DFT results

Within DFT-HSE06, mercury incorporated on the zinc sublattice in orthorhombic BaZn2Si2O7 in Cmcm (x_Hg = 25%) is found to have a lattice constant a of 13.18 Å, a unit-cell parameter b of 7.967 Å, a cell length c of 6.712 Å, an average nearest-neighbor distance at the 4-coordinate dopant site of 2.201 Å and a change in average atomic volume of 3.796 %.
orthorhombic IrNi6Cu in Fmmm was studied in DFT-r2SCAN, where its lattice constant a equals 5.036 Å, its unit-cell parameter b equals 7.100 Å, its cell length c equals 10.05 Å, its density ρ equals 11.24 g/cm3, its mean nearest-neighbour distance equals 2.466 Å and its mean separation ⟨d⟩ between copper and its 12 closest neighbors equals 2.527 Å.
V2NbTa2C5 in R3m was studied in DFT-r2SCAN, where its lattice constant a equals 3.086 Å and its cell length c equals 37.47 Å.
Within DFT-r2SCAN, tungsten incorporated on the zirconium sublattice in Ruddlesden-Popper Ba2ZrO4 in I4/mmm (1 of 5 replaced) is found to have a lattice constant a of 4.174 Å, a cell length c of 13.44 Å and a change in average atomic volume of -1.323 %.
Within DFT-PBEsol, monoclinic SnGe2Te3 in P21/m is found to have a lattice constant a of 6.323 Å, a unit-cell parameter b of 4.133 Å, a cell length c of 13.21 Å, a density ρ of 6.277 g/cm3, a mean nearest-neighbour distance of 2.788 Å and a β (conventional cell) of 97.41 °.
Within DFT-r2SCAN, barium incorporated on the cesium sublattice in trigonal CsYMnBr6 in P312 (1 of 6 replaced) is found to have a lattice constant a of 7.122 Å, a cell length c of 7.919 Å, an average nearest-neighbor distance at the 6-coordinate dopant site of 3.331 Å and a change in average atomic volume of -3.020 %.
In2BNP2 in P3m1 was studied in DFT-PBEsol, where its lattice constant a equals 3.596 Å and its cell length c equals 9.206 Å.
Nickel incorporated on the aluminum sublattice in cubic RuPdGaAl in F-43m (x_Ni = 12.5%) was studied in DFT-r2SCAN, where its lattice constant a equals 6.014 Å, its average nearest-neighbor distance at the 8-coordinate dopant site equals 2.622 Å and its change in average atomic volume equals -0.656 %.
Phosphorus incorporated on the oxygen sublattice (site 3 of 7) in monoclinic Al2Ti2GeO9 in C2/m (1 of 18 replaced) was studied in DFT-r2SCAN, where its lattice constant a equals 15.10 Å, its unit-cell parameter b equals 5.583 Å, its cell length c equals 7.803 Å, its average nearest-neighbor distance at the 2-coordinate dopant site equals 2.320 Å and its change in average atomic volume equals 9.004 %.
PtCuPS2 in Cmc21 was studied in DFT-r2SCAN, where its lattice constant a equals 3.684 Å, its unit-cell parameter b equals 15.71 Å and its cell length c equals 5.734 Å.
Within DFT-r2SCAN, tetragonal CrRh6Pd in P4/mmm (remark: doubtful) is found to have a lattice constant a of 3.810 Å, a cell length c of 7.627 Å, a density ρ of 11.64 g/cm3, a mean nearest-neighbour distance of 2.669 Å and a mean separation ⟨d⟩ between rhodium and its 12 closest neighbors of 2.695 Å.
Within DFT-r2SCAN, orthorhombic Pt6Ni5P in Immm is found to have a lattice constant a of 3.943 Å, a unit-cell parameter b of 6.991 Å, a cell length c of 11.49 Å, a density ρ of 15.68 g/cm3, a mean nearest-neighbour distance of 2.530 Å and a shortest interatomic contact of 2.491 Å.
Sodium incorporated on the calcium sublattice in hexagonal Ca2Mg3Ir in P63/mmc (1 of 12 replaced) was studied in DFT-r2SCAN, where its lattice constant a equals 5.946 Å, its cell length c equals 9.101 Å, its average nearest-neighbor distance at the 16-coordinate dopant site equals 3.488 Å and its change in average atomic volume equals -0.180 %.
trigonal Cd5ZnSe5Te in P3 was studied in DFT-r2SCAN, where its lattice constant a equals 7.498 Å and its cell length c equals 7.072 Å.
Lithium incorporated on the aluminum sublattice in θ-Al2Cu (x_Li = 25%) was studied in DFT-r2SCAN, where its lattice constant a equals 5.990 Å, its cell length c equals 4.837 Å, its average nearest-neighbor distance at the 15-coordinate dopant site equals 2.921 Å and its change in average atomic volume equals 0.190 %.
Within DFT-PBEsol, tetragonal Ca2FeIr4Ge3 in P-4m2 (remark: not the ground state) is found to have a lattice constant a of 4.118 Å and a cell length c of 10.26 Å.